Calculated properties

Ir5Rh3 (Cmmm) by r2SCAN → length of lattice vector a 7.648 Å, lattice parameter b 7.662 Å, lattice constant c 3.825 Å